Compound, Case, Functional, Remark, Result
BN, "Pd migration by the interstitial mechanism, zinc-blende, charge +2, unpaired electrons: 2", r²SCAN, "If the spin changes on the way, to 0 unpaired electrons, the barrier in r2SCAN could be as low as 2.29 eV; In HSE06 the form with 0 unpaired electrons is 0.10 eV lower, and its own barrier is 2.36 eV; this method missed its lab check", E_mig for diffusion in three dimensions 2.39 eV
wurtzite gallium(III) nitride, "As hopping between interstitial positions, 3+ charge state", RPA+ on r2SCAN's orbitals, this method missed its lab check, hopping barrier within the (0 0 1) plane 1.08 eV